Simulation summary

According to r2SCAN meta-GGA, Ti2Ir (I4/mcm, #140) (lattice fixed to that of Zr2Ir) has a mean nearest-neighbor separation of 2.770 Å and a mean Ti-site bond distance (CN = 15) of 3.292 Å.

According to r2SCAN meta-GGA, VCoGe (F-43m) has a formation energy from the elements of -0.4 eV/atom.

According to optPBE-vdW, V6RuCo (Pm-3, #200) has a formation energy from the elements of -0.2 eV/atom.

At the HSE06 hybrid DFT level, BiSbO4 (Cmc2_1, #36) shows a calculated direct gap Eg,dir of 4.234 eV.

At the SCAN level, CsRbS (R-3m, #166) (remark: doubtful) shows a hole effective mass (harmonic mean over directions) of 2.747 m_0.

At the GW (G0W0 from r²SCAN) level, NaLiAu2F8 (C2/m, #12) shows a calculated direct gap Eg,dir of 6.645 eV.

According to optB88-vdW, Sr2AgAu4Sb3 (P-4m2, #115) (lattice fixed to that of Ba2AgAu4Sb3) has a calculated band gap Eg of 0.0 eV.

According to DFT-LDA, VFe4AlSi2 (R-3m, #166) has a calculated direct gap Eg,dir of 0.275 eV.

At the DFT (PBEsol) level, SrPdIn (P-6m2, #187) shows an atomic volume of 26 Å3/atom.

According to evGW0@r²SCAN, AlGa4PAs4 (R3m, #160) (under an applied pressure of 2 GPa) has a calculated band gap Eg of 2.0 eV.

At the optB88-vdW level, 4H hexagonal Ag (biaxially strained by -1% in the (0001) plane) shows a lowest optical-branch frequency at the BZ center (negative for an imaginary mode) of 36.71 cm-1.

At the HISS level, B4AsP3 (Cm, #8) shows an atomic volume of 12 Å3/atom.

According to r²SCAN+D3(BJ), RhInBr6 (C2, #5) (remark: doubtful) has a hole effective mass (harmonic mean over directions) of 1.912 m_0.

According to r2SCAN meta-GGA, CaPb4Se2S3 (C2/m) has a density of 6.856 g/cm³, a mean nearest-neighbor separation of 2.927 Å, a unit-cell parameter a of 13.43 Å, a unit-cell edge length b of 6.021 Å, a unit cell dimension c of 9.502 Å and a β angle of the conventional unit cell of 134.9 degrees.

At the Stillinger-Weber (force field) level, CdZn5S5Se (P3m1) shows a G_Hill of 31.71 GPa, a Hill Young's modulus EH of 84.15 GPa, an elastic modulus C11 of 124.6 GPa, an elastic modulus C12 of 57.73 GPa, an elastic modulus C13 of 57.57 GPa and an elastic modulus C33 of 134.6 GPa.

According to r2SCAN meta-GGA, Cs2TeCl4I2 (I4/mmm, #139) (under an applied pressure of 4.5 GPa) (remark: without LO-TO splitting) has a highest-frequency Γ mode without LO–TO splitting of 288 cm-1.